{"compound": "TaMo2C", "space_group": "P63/mmc", "system": "(11-20) surface, 4.5 Å film", "method": "HSE06", "E_vac − E_F [eV]": 3.90}
{"compound": "YB2C2 (101)", "space_group": "I4/mcm, No. 140", "system": "10.6 Å thick layer", "method": "optB86b-vdW", "DOS within ~0.2 eV of E_F [states/eV per atom]": 0.192}
{"compound": "barium niobium oxide (Ba2Nb2O7)", "space_group": "C2/m, No. 12", "system": "(110)-oriented surface, 6.2 Å thick layer", "method": "HISS+SOC", "valence band maximum below the vacuum level [eV]": 7.71}
{"compound": "ZrMn2Pd9 intermetallic", "space_group": "P4/mmm, No. 123", "system": "neutral V_{Mn} center, supercell size: 24 atoms", "method": "GGA-PBEsol", "average nearest-neighbor outward relaxation at the defect site [Å]": -0.019, "largest atomic shift in the host crystal [Å]": 0.082}
{"compound": "calcium bismuth oxide (CaBiO3)", "space_group": "P21/c, No. 14", "system": "(010)-oriented surface, 9.0 Å thick layer", "method": "HSE06", "surface energy per unit area [J/m^2]": 0.65}
{"compound": "hafnium zirconium oxide (HfZrO)", "space_group": "Cmmm, No. 65", "method": "GGA-PBEsol", "DOS within ~0.4 eV of E_F [states/eV per atom]": 0.508, "mixing energy relative to Zr2O and Hf2O in the P42/mnm structure [meV per atom]": 0.465}
{"compound": "sodium erbium oxide (NaErO2)", "space_group": "R-3m, No. 166", "system": "Ce_{Er} center, 25% Ce-doped", "method": "GGA-PBEsol", "total spin magnetic moment of the cell [Bohr magnetons]": 8, "highest spin moment of any atom [Bohr magnetons]": 2.678}
{"compound": "Y2IrIn", "space_group": "P4/mmm", "system": "(110) surface, 7.3 Å film", "method": "BEEF-vdW", "remark": "doubtful: it includes the strain energy of another functional's geometry", "surface energy per unit area [J/m^2]": 1.08}
{"compound": "indium aluminum phosphide (In5AlP6)", "space_group": "Pmm2, No. 25", "system": "Hg_{In} center (site 2 of 3), site fraction 1/10", "method": "SCAN+rVV10", "remark": "doubtful: it includes the strain energy of another functional's geometry", "substitution energy E_sub [eV]": 1.71}
{"compound": "ordered Na0.5Li0.5Ta0.25Nb0.75Te2", "space_group": "Cm, No. 8", "method": "PET-MAD-S 1.6 (machine-learned potential)", "V/N [Å³ per atom]": 24.2}
{"compound": "Ti3RhIr8 intermetallic", "space_group": "P2/m, No. 10", "method": "mBEEF", "remark": "doubtful: it includes the strain energy of another functional's geometry", "E_form [eV/atom]": -0.77}
{"compound": "ScZn2 intermetallic", "space_group": "P63/mmc, No. 194", "method": "optPBE-vdW", "DOS within ~0.4 eV of E_F [states/eV per atom]": 0.874}
{"compound": "Ga2Al4AsSb5", "space_group": "P3m1, No. 156", "system": "neutral V_{Al} center (site 2 of 4), 36-atom simulation cell, with respect to the elemental phases", "method": "GGA-PBEsol", "remark": "doubtful", "defect formation enthalpy ΔH_f [eV]": 2.11}
{"compound": "ordered Hf0.5Zr0.5N", "space_group": "P-6m2, No. 187", "system": "W_{Zr} center, site fraction 1/9", "method": "GGA-PBEsol", "substitution energy E_sub [eV]": 3.31}
{"compound": "UNiPt4", "space_group": "F-43m", "method": "HSE06", "DOS within ~0.4 eV of E_F [states/eV per atom]": 0.775}
{"compound": "MgZrNi2 intermetallic", "space_group": "Amm2, No. 38", "system": "(010)-oriented surface, 8.4 Å thick layer", "method": "PBEsol+DMFT", "largest long-lived d-shell local moment in the paramagnetic state [Bohr magnetons]": 0.087, "maximum short-time (τ = 0) d-shell moment [Bohr magnetons]": 1.004, "quasi-particle mass in units of the bare band mass": 1.164}